We ran r2SCAN+D3(BJ) on the GeHfO3 (11-20) surface in R3m (8.6 Å thick film) and found that its valence band maximum below the vacuum level is 6.10 eV.

When the (11-20) surface of AgInSeTe in R3m (4.4 Å film) is calculated with BEEF-vdW (remark: doubtful: it includes the strain energy of another functional's geometry), the γ_surf is 0.14 J/m^2.

We ran PBEsol on the neutral V_Mo defect in Zr-Mo-Cu compound Zr2MoCu in Fm-3m (32-atom simulation cell, with respect to the elemental phases) and found that its E_form is 0.63 eV.

When the Ge_Ga defect in Mg-La-Pd-Ga compound MgLaPd2Ga in I-4m2 (1 in every 5 substituted) is calculated with r2SCAN, the lattice parameter a is 4.171 Å, the c is 11.76 Å, the average distance from the impurity site to the 8 nearest atoms is 2.777 Å and the relative variation of the volume per atom is 0.006 %.

When Mg5PbGe6O18 in P1 (middle dopant–dopant configuration) is calculated with HSE06, the theoretical maximum gap around the Fermi energy is 3.458 eV and the theoretical energy gap between occupied and unoccupied states is 3.458 eV.

We ran r2SCAN on the Pb4SSe2Te (110) surface in P4/mmm (15.4 Å thick film) and found that its valence band maximum below the vacuum level is 4.41 eV.

We ran HSE06 on a (100) slab of Al2MoO6 (aluminum molybdenum oxide) in P42/mnm (4.5 Å thick film) and found that its electron affinity χ is 5.33 eV.

When a (110) slab of Au-Cu compound AuCu4 in I4/m (12.4 Å thick film) is calculated with LDA, the vacuum work function is 4.52 eV.